Simulation summary

Crystal  Symmetry  Functional  E_coh [eV atom⁻¹]  expt.
Nb  Im-3m  r2SCAN+rVV10  6.76  cohesive energy 7.57 eV per atom (tabulated as surface binding energy, taken equal to cohesive energy)
Zr  P6_3/mmc  r2SCAN+rVV10  5.96  Zr (hexagonal, P63/mmc): cohesive energy 6.25 eV per atom
Ta  Im-3m  r2SCAN+rVV10  8.31  cohesive energy 782 kJ/mol (atomisation enthalpy)